DFT results

| formula | symmetry | theory | enthalpy of formation [eV atom⁻¹] |
|---|---|---|---|
| Sr2CaTe3 | P-3m1 | DFT-r2SCAN | -2.0 |
| Pd2CuSn | I4/mmm | r2SCAN+SOC | -0.4 |